DFT results

Compound & Symmetry & System & Theory & Remark & Result & experimental value \\
\hline
Pb1 Sn2 & P2 & - & r²SCAN & doubtful & N(E) within ~0.4 eV of E$_{F}$ 0.438 states/eV per atom & - \\
Al1 Ga2 In1 O6 & R3 & (0001) biaxial strain, ε = -0.5% & GGA-PBE & - & out-of-plane strain ε$_{⊥}$ for the (0001) orientation 0.356 % & - \\
Al1 C2 Nb3 & P6$_{3}$/mmc & - & GGA-PBE & - & ΔH$_{f}$ -0.60 eV per atom & - \\
ordered Mg$_{0.5}$Zn$_{0.5}$O & P3m1 & (0001) biaxial strain, ε = -1% & PET-OMat-S (machine-learned potential) & - & mean atomic volume 12.2 Å3/atom & - \\
cubic BaTiO$_{3}$ & - & - & PBE0 & - & theoretical direct band gap 3.933 eV & band gap = 3.41 eV (thermal gap from high-temperature equilibrium conductivity (above 600 C), conductivity minimum vs PO2) \\
wurtzite HgTe & - & - & PBE+D3(BJ) & - & lowest optical-branch frequency at the BZ center (negative for an imaginary mode) 14.95 cm-1 & - \\
ordered Ga$_{0.5}$Al$_{0.5}$Sb & R3m & - & HSE06@PBE & - & theoretical energy gap 0.89 eV & - \\
Hg1 S2 Se2 Zn3 & Pmm2 & - & PET-MAD-S 1.6+D3(BJ) (machine-learned potential) & without LO-TO splitting & highest optical phonon frequency at Γ 305 cm-1 & - \\
ordered CdS$_{0.2}$Te$_{0.8}$ & I4/mmm & - & PET-OMAD-S (machine-learned potential) & - & ΔH$_{f}$ -0.28 eV per atom & - \\
HfSiO4 & P-3m1 & at 2 GPa & GGA-PBEsol & - & conduction-band effective mass 0.96 mₑ & - \\
Co1 Ni1 Pt1 Ru1 & Pmmm & - & rSCAN & - & N(E) within ~0.2 eV of E$_{F}$ 0.642 states/eV per atom; mean Fermi velocity ⟨v$_{F}$⟩ 3.933 10⁵ m/s; spin polarization ratio near the Fermi energy -18.74 %; highest spin moment of any atom 2.136 Bohr magnetons & - \\
Ge2 Ta1 Zr1 & Pmm2 & under 2.5 GPa pressure & GGA-PBEsol & - & longest Zr–X distance (X = first-shell neighbor) 3.073 Å; relative volume variation -1.644 % & - \\